Computed values

[r2SCAN] (211) TaVMn2 surface (space group Fm-3m), without spin polarization: work function = 3.90 eV
[r2SCAN] NbV2O7 (space group Pa-3), (100) surface: work function = 5.75 eV
[r2SCAN] (211) Nb12Ge3Sb surface (space group Fm-3): work function = 3.79 eV
[r2SCAN] (201) Ga8Sn2O15 surface (space group C2/c): work function = 4.78 eV
[PBEsol] (210) WPtP surface (space group Pnma): work function = 4.74 eV
[r2SCAN] CaB2C14 (space group Cmmm), (001) surface: work function = 2.19 eV
[r2SCAN] (123) Sc6Ag5 surface (space group Immm): work function = 3.53 eV
[r2SCAN] (10-3) LiMgTi2TaC2O3 surface (space group P2_1/m): work function = 3.34 eV